First-principles data

| compound | system | functional | remark | Mo 3d5/2 BE (vs. E_F, one-point calibration to experiment) [eV] | ΔBE(Mo 3d5/2) vs. the substrate peak [eV] | initial-state contribution to the Mo 3d5/2 core-level shift relative to the substrate peak [eV] | ΔBE_final(Mo 3d5/2) vs. substrate peak [eV] |
|---|---|---|---|---|---|---|---|
| pristine molybdenum (110) substrate | surface Mo atom (bonded to 10 Mo, and to Si of the adsorbate; 0.1 Å below the adsorbate-free surface's top heavy atom) beside the adsorbed product of the step SiCl4 → SiCl3* + Cl*, surface coverage 0.89 nm⁻² | r2SCAN ΔSCF on r2SCAN+rVV10 geometries | its lab check passed, but had no case like this; the product may have lower forms | 227.42 | -0.48 | -0.47 | -0.01 |